| Formula | Symmetry | System | Theory | Near-Fermi-level density of states (DOS, window half-width ≈ 0.4 eV) [states/eV per atom] |
|---|---|---|---|---|
| YIr4Ga6 | I-42m | - | r2SCAN meta-GGA | 0.509 |
| Ag5Cu2Al7 | P-6m2 | Hg-for-Al substitution (Hg_Al) (site 4 of 4), 3.57% Hg substitution | r2SCAN meta-GGA | 0.226 |
| Hf4Nb2Al3C3 | C2/c | neutral C-on-Al antisite (C_Al) (site 1 of 2), cell size N_atoms = 24 | DFT (PBEsol) | 0.361 |
| Y3O | P6322 | neutral O vacancy, 24-atom cell | r²SCAN+SOC | 1.134 |
| CaPt2 | P63/mmc | neutral B interstitial, 36-atom cell | DFT-LDA | 0.530 |
| Hf3WAl8 | R3m | Pb-for-Al substitution (Pb_Al) (site 2 of 4), 1 out of 32 | DFT (PBEsol) | 0.503 |
| CaMgIn | I4/mmm | Cd-for-Mg substitution (Cd_Mg), 1 out of 10 | HSE06 hybrid DFT | 0.485 |
| Co2ZrSi2 | I4/mmm | Ir-for-Co substitution (Ir_Co), 25% Ir substitution | MS0 | 0.408 |